* Mg$_{2}$HgCdS$_{4}$ (I-42m): r²SCAN E$_{f}$ -1.1 eV atom⁻¹
* Sc3Ga5O12 (P-1), (110) surface: r²SCAN γ$_{surf}$ 0.7 J/m²
* Y$_{3}$BiO$_{7}$ (Cmcm): HSE06 computed bandgap energy 2.9 eV
* Ti3Pt (Pm-3n): r²SCAN+rVV10 (remark: the magnetic order is undecided) magnetic moment 0.1 Bohr magnetons per atom
* Ba2SrMoO6 (C2/m): HSE06 computed bandgap energy 3.5 eV
* KSi$_{3}$As$_{3}$ (Pbam): HSE06 computed smallest direct band-gap energy E$_{g}$,dir 2.07 eV, computed band gap with SOC 2.02 eV
* AcOCl (P4/nmm): r²SCAN+rVV10 calculated density 7.26 g/cm^3, energy relative to competing phases -244 meV per atom, cohesive energy per atom 6.26 eV atom⁻¹; vs observed: density = 7.23 g/cm³ (tetragonal)
* Ti4AlC3 (P63/mmc): PBEsol G 146 GPa, elastic modulus 347 GPa
* CeZn$_{2}$Al$_{2}$ (I4/mmm), (110) surface plane: r²SCAN γ$_{surf}$ 1.4 J/m²
* Mg3CdSe4 (P-43m), neutral Se vacancy: r²SCAN+rVV10 change in total supercell magnetisation on introducing a vacancy 0.00 Bohr magnetons
* ZrSn15S32 (R-3m), (02-21) surface: r²SCAN γ$_{surf}$ 0.4 J/m²
* Ba$_{3}$Er$_{2}$O$_{5}$I$_{2}$ (I4/mmm): HSE06 (remark: 4f levels left out) computed bandgap energy 5.0 eV
* double perovskite Sr$_{2}$ErMoO$_{6}$, (11-1) surface plane: r²SCAN γ$_{surf}$ 1.1 J/m²
* K2CuCl5 (I4mm): r²SCAN+rVV10 energy of the self-trapped hole level above the valence band maximum 0.29 eV, self-trapping energy of the hole polaron 0.13 eV
* ordered Hg$_{0.75}$Cd$_{0.25}$Se (Pmn2$_{1}$), Cu interstitial defect (Cu$_{\mathrm{i}}$): a hydrogen-like model (on r²SCAN's band mass) (remark: a hydrogen-like estimate) donor transition level below the conduction band minimum 0.00 eV, ionisation energy of the defect's deepest level with respect to the closer band edge 0.00 eV
* Rb$_{3}$Hg$_{2}$Cl$_{2}$F$_{5}$ (I4/mmm): r²SCAN magnetic moment 0.0 Bohr magnetons per atom
* V$_{5}$GaC$_{2}$ (Immm), (001) surface plane: r²SCAN work function φ 4.5 eV
* Sc$_{2}$HfN$_{3}$ (P-3m1): r²SCAN surface energy of the most stable facet and termination in the N-rich limit 1.52 J/m², work function of the most stable termination of the lowest-energy surface in the N-rich limit 2.02 eV
* In$_{2}$SnI$_{8}$ (C2/m): HSE06 computed bandgap energy 2.1 eV
* TiTaMo (C2/m): r²SCAN+rVV10 bulk modulus 193 GPa
* KSrTa$_{2}$O$_{6}$ (P4/mmm), (201) surface plane: PBEsol γ$_{surf}$ 1.2 J/m²
* NaLa$_{2}$TaO$_{6}$ (P2$_{1}$/c): derived from HSE06, and from the study of doping limits (r²SCAN, against HSE06's band edges) width of the Fermi-level window between the doping limits 3.01 eV
* Cu$_{2}$InAlSe$_{4}$ (I-4): the study of doping limits (r²SCAN, against HSE06's band edges) E$_{C}$ − E$_{F}$ at the n-type doping limit 0.38 eV, p-type pinning level E$_{pin}$ − E$_{VBM}$ -0.13 eV
* NaNi$_{4}$As$_{3}$ (P4/mmm), (101) surface plane, non-spin-polarized: r²SCAN γ$_{surf}$ 0.7 J/m²
* C49 TiSi$_{2}$, single manganese impurity atom: PBEsol solution energy of Mn on the Ti site 0.12 eV, solution energy of Mn on the Ti site at saturation 1.57 eV, relaxation volume of Mn on the Ti site -3.7 Å³
* MgHg4Te5 (I-4m2): r²SCAN+rVV10 magnetic moment 0.0 Bohr magnetons per atom
* Zr$_{3}$SnO$_{8}$ (P2), (10-1) surface plane: r²SCAN semilocal ionization energy 6.77 eV, semilocal EA 2.60 eV
* stannite-type Cu$_{2}$CdSiTe$_{4}$: HSE06 with spin-orbit coupling where it matters, averaged at 300 K, over all directions HSE06 mean hole effective mass m$_{h}$* 0.42 m_0
* Ba12MgAu7 (R-3), (4-1-32) surface: r²SCAN γ$_{surf}$ 0.4 J/m²
* SrCaSn (Pnma), (010) surface plane, against: InP: band alignment in G0W0 (on r²SCAN's bands) quasiparticle ionisation energy (IE) from G_0W_0 3.76 eV, electron affinity from one-shot GW 3.00 eV, G₀W₀ CBO vs. InP 1.53 eV, hole barrier height Φ$_{h}$ from InP (G0W0) -2.22 eV, G0W0 barrier min(Φ$_{e}$, Φ$_{h}$) for injection from InP -2.22 eV
* Zn$_{16}$Be$_{16}$OTe$_{31}$ (Imm2), (010) surface plane: r²SCAN γ$_{surf}$ 0.3 J/m²
* MnFeGa$_{2}$ (I4/mmm), (112) surface plane, slab: large: r²SCAN DFT-r2SCAN adsorption energy of atomic oxygen -0.28 eV